r²SCAN+rVV10 with HSE06 band edges predicts that Im-3m Nb(110) on Pnma CaSnO3(001) (remark: this method failed a lab check: a barrier's change between two metals on one substrate) has an electron barrier of 0.0380 eV and a hole barrier of 4.17 eV.